Simulation summary

crystal & symmetry & system & method & remark & result \\
\hline
electron-attachment-induced SH loss from gas-phase Sc(SH)3 giving Sc(SH)2⁻ & - & - & ωB97M-V//ωB97X-D3(BJ) & not checked against measurements & thermochemical threshold energy at 0 K 2.41 eV \\
O-doped Σ3 (111)[1-10] symmetric tilt grain boundary of fcc Ir & - & A = 0.77 nm² per solute & r²SCAN & not checked against measurements & free-surface segregation energy from a substitutional site in bulk Ir (negative if bound) (solute at its most stable site on either fracture surface) -3.73 eV \\
In-doped Σ9 (221)[1-10] symmetric tilt grain boundary in bcc Mo & - & A = 0.89 nm² per solute & r²SCAN & only its sign was checked against measurements & Rice-Wang change in the work of separation per solute atom (negative if embrittling) (solute left where the cleavage finds it) -0.96 eV; change in the work of separation per area (solute left where the cleavage finds it) -0.17 J/m² \\
Ru(0001) with a quarter monolayer of atomic oxygen adsorbed at hcp hollows in a (2×2) arrangement & - & surface Ru atom (bonded to O and 9 Ru, and to Hf of the adsorbate; 1.2 Å below the adsorbate-free surface's top heavy atom; one of 2 alike) beside the adsorbed product of the step Hf(NMe2)4 → Hf(NMe2)3* + NMe2*, θ = 0.99 nm⁻² & r2SCAN on r2SCAN+rVV10 geometries & the product may have lower forms & Bader charge of Ru (ground state) -0.05 e; Bader charge of Ru (with the core hole, counting its charge) -0.32 e; range of the initial-state Ru 3d5/2 shifts over the like atoms (highest less lowest) 0.17 eV \\
non-crystalline InGaZnO4 & - & In atom (with a share of the trapped electrons; neighbours O at 2.09, 2.18, 2.28 and 2.44 Å; nearest metal Zn at 2.54 Å; 4.86 Å from the defect) at an O vacancy holding one H (charge -1; as H on metal; the missing O was bonded to 1 Ga and 3 Zn; nearest metals Zn at 1.8 Å, Zn at 1.9 Å, Zn at 2.0 Å, Ga at 3.0 Å and In at 3.3 Å) & r²SCAN & not checked against measurements; a learned potential made the glass; it may ionize in a larger cell; metals trap two of the electrons, and in HSE06 such forms are almost never as stable as charge +1; without the cell's charged background, about 0.2 eV higher per unit of positive charge; with the core hole its sign may differ & initial-state In 1s binding-energy shift (relative to its element's mean in the defect-free film) -0.11 eV; initial-state In 1s binding-energy shift (relative to the same atom without the defect) -0.38 eV \\
N vacancy with added F near the interface of pseudomorphic Al0.25Ga0.75N on GaN(0001) & - & Al0.25Ga0.75N/GaN interface 1, gallium-polar (0001) orientation of the GaN, 1.6 Å into the GaN & HISS & one site in one model; not checked against measurements & passivation reaction energy (negative if exothermic) exchanging atoms with F2 molecules (Fermi level at mid-gap of GaN) -4.68 eV; passivation reaction energy (negative if exothermic) from HF, releasing 1/2 H2 (Fermi level at mid-gap of GaN) -1.63 eV \\
polar dissociation of an isolated ZrH3Cl molecule to ZrH3⁺ and Cl⁻ by electron impact & - & - & r2SCAN-D4//ωB97X-D3(BJ) & not checked against measurements & thermochemical threshold energy at 0 K 9.24 eV \\
acetylacetone (enol) adsorbed on amorphous SiO2 with 4.1 F per nm² & - & adsorbed as the whole molecule, 0.69 per square nanometre & HSE06-D3//r2SCAN+rVV10 & not checked against measurements; one small patch, and a learned potential made the glass; the surface is metastable, as it has a lower form & adsorption energy (negative if bound) -0.81 eV \\
polar orthorhombic (Pca21) HfO2 with La on 6.25% of the cation sites and compensating vacancies on 1.56% of the O sites & - & stress-free, one quasi-random Hf30La2O63 cell, single domain, axis 1 the long one and 3 along the polarization as counted from fluorite & DFT-LDA & not checked against measurements & elastic constant C44 91 GPa; elastic constant C55 88 GPa; elastic constant C66 123 GPa \\
a-Ta2O5 (4.7 OH nm⁻²) with adsorbed Mo(CO)5 formed from Mo(CO)6 by release of CO & - & reaction Mo(CO)5* + H2 → Mo(CO)5(H2) (which leaves the surface), supercell area of 1.27 nm² & ωB97M-V//r2SCAN+rVV10 & not checked against measurements; one patch of a glass that a learned potential made; the slab has a lower form & activation barrier (from the adsorbed state) 0.72 eV; transition-state energy (relative to the separated reactants) 0.55 eV; reaction energy (from the separated reactants to the adsorbed products) 0.07 eV; reaction energy (from the separated reactants to the separated products) 0.85 eV; desorption energy of the gaseous product 0.78 eV \\
amorphous HfO2 with 6.7 OH/nm² & - & reaction C5H7O2* + H* → Hacac at a full inhibitor layer of acetylacetone (enol) (bound by Hacac + OH* → C5H7O2* + H2O; 3.3 per nm²), supercell area of 1.19 nm² & transition-state theory on ωB97M-V//r2SCAN+rVV10 & r2SCAN+rVV10 missed its lab check on layers' densities and losses; one patch of a glass that a learned potential made & Arrhenius activation energy of the forward reaction (250 °C) 1.67 eV; log10 of the rate constant of the forward reaction in s⁻¹ (250 °C) -2.5; log10 of the reverse rate constant in s⁻¹ (250 °C) 8.4; Arrhenius activation energy of desorption of the gaseous product (250 °C) 1.62 eV; log10 of the rate constant of desorption of the gaseous product in s⁻¹ (250 °C) 2.7 \\
anatase TiO2 & I41/amd & diffusion of interstitial H, path: the lowest for long-range travel within one plane, charge +1 & HSE & not checked against measurements & migration barrier 0.51 eV \\
H-terminated Si(111) (one H per top Si atom) with 7.8 H per nm² replaced by Br & - & removal of one surface atom as SiBr2(g), cell area 1.15 nm² & RPBE//r2SCAN+rVV10 & not checked against measurements; an upper bound & removal energy (at the easiest site found, with any ligands taken from the surface) 3.74 eV \\
SiO2 on diamond(111) & - & C atom (bonded to 4 C at 1.54 Å; 4.8 Å into the diamond from the interface) in a stack & HSE06 ΔSCF & atoms' shifts narrowly missed their lab check; one small model of the interface & core-level C 1s binding-energy shift (relative to the mean line inside the diamond) 0.00 eV \\
(0001) face of beta-Si3N4 covered with 6.0 OH and 6.0 NH per nm² & - & ordered monolayer of the silanetriol C18H40O3Si (O-H* + R-Si(OH)3 → O-Si(OH)2R* + H2O, R = octadecyl), molecular coverage 2 nm⁻², 1 per periodic cell & r2SCAN+rVV10 on rev-vdW-DF2 geometries & not checked against measurements; the silanes aren't cross-linked & reaction energy per molecule (from the uncoated surface and the gas, negative if favourable) -2.08 eV \\
a-InGaZnO (In:Ga:Zn = 2:3:1) & - & Ga atom (with a share of the trapped electrons; neighbours O at 1.85, 1.91 and 1.95 Å; nearest metal In at 2.75 Å; 1.55 Å from the defect) at an O vacancy (charge 0; the missing O was bonded to 2 In, 1 Ga and 1 Zn; nearest metals Ga at 1.6 Å, In at 1.7 Å, Zn at 2.1 Å, In at 2.5 Å and In at 3.5 Å) & HSE06 ΔSCF on r2SCAN geometries & not checked against measurements; a learned potential made the glass & core-level Ga 2p binding-energy shift (relative to its element's mean in the defect-free film) -0.75 eV \\
bare TiN(100) & - & MoCl5 adsorbed on a full inhibitor layer of pyridine (bound by pyridine → C5H4N* + ½ H2; 4.5 per nm²), 1.78 nm² cell & r2SCAN+rVV10 & its electronic state is in doubt; the adsorbed precursor is ionized, so this holds only at about one per cell & shortest distance from the molecule's Cl to an inhibitor's H 2.66 Å; height of the precursor's Mo above the undisturbed layer's top heavy atom 2.6 Å; net Bader charge of the adsorbed molecule -0.90 e \\
aqueous [Ta(C6H5O7)(OH)3]⁻ ion & - & distorted octahedral, singlet, ligand bound by 1 alcohol O and 2 carboxyl O, protonated at carboxyl O; ligand, in any protonation state: citrate & ωB97M-V/SMD//B3LYP-D4 with no outer waters & - & HOMO energy -10.086 eV; LUMO energy (may be a diffuse state) 0.777 eV; continuum solvation energy -255.4 kJ/mol; dipole moment (about the center of mass) 9.40 D \\
product complex for the gas-phase abstraction reaction WF6 + SiH3 → WF5 + SiH3F & - & spin doublet & ωB97M-V//ωB97X-D3(BJ) & not checked against measurements; strong spin-orbit coupling is left out & enthalpy at 298 K relative to the separated reactants -199.4 kJ/mol \\
SiCl3F adsorbate on the silicon-terminated (111) face of TiSi2 in the C54 structure & - & - & detailed balance with unit sticking on optB88-vdW//rev-vdW-DF2 & the same calculation in rev-vdW-DF2 missed its lab check on binding energies & log10 of the desorption rate constant in s⁻¹ (200 °C) 11.6; log10 of the desorption rate constant in s⁻¹ (300 °C) 12.3; log10 of the desorption rate constant in s⁻¹ (400 °C) 12.8 \\
gaseous (bis(trimethylsilyl)amido)diethylindium (InEt2(hmds)) & - & C atom (bonded to 3 H and C; one of 2 alike), free gas-phase molecule & r2SCAN+rVV10 & - & bond length C-H 1.09 Å; bond length C-C 1.52 Å \\
dissociation of adsorbed SiBrCl3 into SiCl3* and Br* on Si-terminated t-WSi2(112) (tetragonal) & - & - & r2SCAN+rVV10//rev-vdW-DF2 & not checked against measurements & reaction energy (each species adsorbed separately) -1.72 eV \\
hydroxylated monoclinic ZrO2(-111), with 2.3 terminal OH, 2.3 bridging OH and 2.3 H2O per nm² & - & reaction O-H* + Hf(NEtMe)4 → O-Hf(NEtMe)3* + HNEtMe (first ligand exchange), surface supercell of 1.33 nm² & HSE06-D3(BJ)//r2SCAN+rVV10 & not checked against measurements & reaction energy (from the separated reactants to the separated products) -1.97 eV; reaction energy (from the separated reactants to the separated products, at the best site found) -2.81 eV; reaction energy (from the separated reactants to the adsorbed products, before desorption) -2.42 eV; desorption energy of the gaseous product 0.45 eV \\
gas-phase reaction [Cu(OH)]2 → 2 Cu(OH) & - & - & a collision-limit estimate on ωB97M-V//PBE0-D3(BJ) & not checked against measurements; unsure, as CCSD(T) disagrees & log10 of an upper bound on the high-pressure rate constant in s⁻¹ (200 °C) -3.9; log10 of an upper bound on the high-pressure rate constant in s⁻¹ (300 °C) -0.3; log10 of an upper bound on the high-pressure rate constant in s⁻¹ (400 °C) 2.2 \\